First-principles data

Compound  Space group  System  Method  Remark  Result
BaFe2S3  Cmcm  (110) surface, 6.8 Å film  DFT (PBE)  doubtful  ⟨d<sub>NN</sub>⟩ 2.330 Å; film thickness (nucleus to nucleus) 5.474 Å; shortest interatomic contact 2.159 Å
cubic potassium thioantimonate  I-43m, no. 217  (001) facet, 11.5-Å-thick slab  DFT (PBEsol)  -  ⟨d<sub>NN</sub>⟩ 2.645 Å; film thickness (nucleus to nucleus) 10.19 Å; shortest interatomic contact 2.343 Å
ScBS3  I-4m2  (100) surface, 6.8 Å film  DFT (PBEsol)  -  ⟨d<sub>NN</sub>⟩ 2.064 Å; film thickness (nucleus to nucleus) 8.295 Å; shortest interatomic contact 1.878 Å
monoclinic Sn<sub>3</sub>S<sub>2</sub>Se<sub>4</sub>  C2/m, no. 12  ultrathin sheet, layer count 2  r2SCAN+D3(BJ)  -  ⟨d<sub>NN</sub>⟩ 2.643 Å; geometric thickness (center to center of the outermost atoms) 9.387 Å; mean layer spacing 6.191 Å
monoclinic MoReS<sub>4</sub> (molybdenum rhenium sulfide)  C2/m, no. 12  ultrathin sheet, layer count 2  PBE+D3(BJ)  -  ⟨d<sub>NN</sub>⟩ 2.388 Å; geometric thickness (center to center of the outermost atoms) 9.317 Å; mean layer spacing 6.031 Å
hcp terbium  -  (0001) facet, 5.8-Å-thick slab  DFT (PBE)  not the ground state  ⟨d<sub>NN</sub>⟩ 3.400 Å; film thickness (nucleus to nucleus) 2.691 Å; shortest interatomic contact 3.400 Å
Sr  Fm-3m  (001) surface, 12.0 Å film  DFT (PBE)  -  ⟨d<sub>NN</sub>⟩ 4.235 Å; film thickness (nucleus to nucleus) 9.002 Å; shortest interatomic contact 4.235 Å
PdCoO<sub>2</sub> delafossite  -  (11-20) facet, 5.6-Å-thick slab  DFT (PBEsol)  -  ⟨d<sub>NN</sub>⟩ 1.871 Å; film thickness (nucleus to nucleus) 4.230 Å; shortest interatomic contact 1.804 Å
monoclinic ordered HfSe<sub>1.5</sub>S<sub>0.5</sub>  Cm, no. 8  ultrathin sheet, 1 layer thick  PBE+D3(BJ)  -  ⟨d<sub>NN</sub>⟩ 2.608 Å; geometric thickness (center to center of the outermost atoms) 3.215 Å; lattice constant a 3.704 Å; b lattice parameter 6.401 Å
titanium  -  slab model of the (0001) surface, approximately 9 Å thick, with Nb on the outermost Ti sites  DFT (PBE)  -  ⟨d<sub>NN</sub>⟩ 2.909 Å; geometric thickness (center to center of the outermost atoms) 7.117 Å; distance from a substituted site to the nearest host atom in the film 2.927 Å
trigonal HfSeTe  P-3m1, no. 164  ultrathin sheet, layer count 4  PBE+D3(BJ)  -  ⟨d<sub>NN</sub>⟩ 2.736 Å; geometric thickness (center to center of the outermost atoms) 22.44 Å; mean layer spacing 6.311 Å
rhombohedral InBP<sub>2</sub>  R3m, no. 160  (11-20) facet, 5.5-Å-thick slab  DFT (PBE)  -  ⟨d<sub>NN</sub>⟩ 2.088 Å; film thickness (nucleus to nucleus) 4.371 Å; shortest interatomic contact 1.911 Å